Simulation summary

IrV2Ti (space group F-43m, no. 216), Hf replacing vanadium (Hf_V) (next to 4 Ti and 4 V), 1 in 16 / HSE06 / substitution energy E_sub 1.15 eV
InScMgS4 (space group Imma, no. 74), Se replacing S (Se_S) (next to 1 In, 2 Mg and 1 Sc), 1 in 16 / r2SCAN+D3(BJ) / substitution energy E_sub 0.53 eV
WO3 (space group P63/mcm), F substituting for O (next to 1 W), 1 in 18 / HSE06 (remark: doubtful: it includes the strain energy of another functional's geometry) / substitution energy E_sub -0.60 eV
Al3Cu2 (space group P-3m1, no. 164), Li replacing Al (Li_Al) (6-fold site), 1 in 18 / PBEsol (remark: doubtful) / substitution energy E_sub -0.61 eV
Nb3B2 (space group P4/mbm), Ga substituting for Nb (12-fold site), 1 in 18 / PBEsol / substitution energy E_sub 0.65 eV
MgSiO3 post-perovskite (space group Cmcm), Sn substituting for Si, 1 in 12 / rMS-RPBEl (remark: doubtful: it includes the strain energy of another functional's geometry) / substitution energy E_sub 4.05 eV
Sn4AgNi2 (space group R-3m, no. 166), Cu replacing Ni (Cu_Ni), 1 in 8 / PBEsol / substitution energy E_sub 0.67 eV
Ti8C4O3 (space group C2/m, no. 12), Si replacing C (Si_C) (site 3 of 3), 1 in 8 / PET-MAD-S 1.6 (machine-learned potential) / substitution energy E_sub 3.66 eV
AlAsO4 (space group Cmmm, no. 65), N replacing O (N_O) (next to 2 Al and 1 As), 1 in 32 / PBEsol / substitution energy E_sub 4.79 eV
YB6 (space group Pm-3m, no. 221), Sc replacing Y (Sc_Y), 1 in 4 / PBEsol / substitution energy E_sub 1.10 eV
Ga4SnS7 (space group Pc, no. 7), P replacing S (P_S) (site 4 of 7), 1 in 14 / BEEF-vdW / substitution energy E_sub 1.99 eV
CdZn3Se4 (space group Amm2), Sb substituting for Se (next to 2 Cd and 2 Zn), 1 in 16 / MACE-MPA-0 (machine-learned potential) / substitution energy E_sub 2.12 eV
Al5Mo (space group P6322, no. 182), Na replacing Al (Na_Al) (site 1 of 3), 1 in 40 / PBEsol / substitution energy E_sub 2.14 eV
ordered AlAs0.2Sb0.8 (space group I-4, no. 82), Te replacing Sb (Te_Sb), 1 in 16 / PBEsol (remark: doubtful) / substitution energy E_sub 0.38 eV
ordered Cd0.5Zn0.5Se0.75Te0.25 (space group R3m, no. 160), Cu replacing Cd (Cu_Cd) (site 1 of 2), 1 in 8 / LDA (remark: doubtful: it includes the strain energy of another functional's geometry) / substitution energy E_sub 1.16 eV
In3Sc4YN8 (space group P2/m, no. 10), Lu replacing Sc (Lu_Sc) (site 2 of 2), 1 in 12 / HSE06 / substitution energy E_sub 0.37 eV
SiC (space group P3m1, no. 156), Cu replacing Si (Cu_Si) (site 5 of 5), 1 in 35 / PBEsol / substitution energy E_sub 5.30 eV
infinite-layer CuCaO2, Te replacing Cu (Te_Cu), 1 in 8 / HSE06 (remark: doubtful: it includes the strain energy of another functional's geometry) / substitution energy E_sub 0.42 eV
AuRb4ICl2 (space group P2/m, no. 10), Br replacing Cl (Br_Cl) (site 2 of 2), 1 in 8 / vdW-DF2 (remark: doubtful: it includes the strain energy of another functional's geometry) / substitution energy E_sub 0.30 eV
Na2AgSbBr6 (space group R3), S substituting for Br (site 1 of 2), 1 in 24 / r2SCAN (remark: doubtful) / substitution energy E_sub 1.77 eV
Cu4Ca2Si3P (space group P4mm, no. 99), C replacing P (C_P), 1 in 4 / MACE-MPA-0 (machine-learned potential) / substitution energy E_sub 3.17 eV
ordered MgHf0.5Zr0.5N2 (space group P2/m, no. 10), Bi replacing Zr (Bi_Zr), 1 in 4 / HSE06 / substitution energy E_sub 8.21 eV
ordered NbWS2.5Se1.5 (space group P1, no. 1), As replacing Se (As_Se) (site 3 of 3), 1 in 6 / PET-OMAD-S (machine-learned potential) (remark: doubtful: it includes the strain energy of another functional's geometry) / substitution energy E_sub 1.14 eV
Sn2Pd9Hf (space group P4/mmm, no. 123), Bi replacing Sn (Bi_Sn), 1 in 4 / MACE-MPA-0 (machine-learned potential) / substitution energy E_sub 1.14 eV
ZnZrY (space group Cmcm, no. 63), Hf replacing Zr (Hf_Zr), 1 in 12 / r2SCAN-L (remark: doubtful: it includes the strain energy of another functional's geometry) / substitution energy E_sub 0.10 eV
tetragonal AlPt3 (space group P4/mbm, no. 127), Na replacing Al (Na_Al), 1 in 8 / HSE06 / substitution energy E_sub 3.32 eV
AlF3 (space group Pm-3m), Ga substituting for Al, 1 in 16 / r2SCAN+rVV10 / substitution energy E_sub 4.09 eV
ZrHf3CN3 (space group Pm-3m, no. 221), O replacing N (O_N), 1 in 12 / MS-B86bl / substitution energy E_sub -1.32 eV
PdCa4N2 (space group Cmcm, no. 63), Sr replacing Ca (Sr_Ca) (4-fold site), 1 in 16 / WC (remark: doubtful: it includes the strain energy of another functional's geometry) / substitution energy E_sub 0.18 eV
SrAg6In4 (space group P3), Tl substituting for In (11-fold site), 1 in 12 / OFR2 (remark: doubtful: it includes the strain energy of another functional's geometry) / substitution energy E_sub 0.40 eV
Mo4S5Se2Te, Sb substituting for Se (site 2 of 2) in a sheet, 1 in 8 / PBEsol / substitution energy E_sub 2.02 eV
LN-type SnZnO3, Ir replacing Sn (Ir_Sn), 1 in 8 / r2SCAN+rVV10 (remark: doubtful: it includes the strain energy of another functional's geometry) / substitution energy E_sub 3.98 eV